First-principles data

When the (010) surface of TeSO4 (space group Ima2) (12.3 Å film) is calculated with DFT (PBEsol), the ionization energy is 7.1 eV.
When the (010) surface of CuHgSI (space group Pna21) (8.3 Å film) is calculated with DFT (LDA), the ionization energy is 5.5 eV.
We ran DFT (r2SCAN) on the (11-20) surface of SrIn2SnO6 (space group R-3) (5.5 Å film) and found that its ionization energy is 6.4 eV.
We ran HSE12+SOC on the (010) surface of Sr2HfBiO6 (space group P21/c) (11.9 Å film) (remark: doubtful: this k-mesh is coarse for a metal) and found that its ionization energy is 6.2 eV.
We ran HSEsol on the (010) surface of AuGaTe3 (space group P-1) (12.8 Å film) and found that its ionization energy is 4.9 eV.
We ran DFT (PBEsol) on the (110) surface of AlVO4 (space group Cmcm) (4.5 Å film) and found that its ionization energy is 8.2 eV.
When the (100) surface plane of CaS5Sr4 (space group I4/mmm, tetragonal) (8.4 Å thick film) is calculated with HISS, the ionization energy is 5.1 eV.
We ran DFT (PBEsol) on the (010) surface plane of CdMg2S4Zn (space group Cm, monoclinic) (6.0 Å thick film) and found that its ionization energy is 6.2 eV.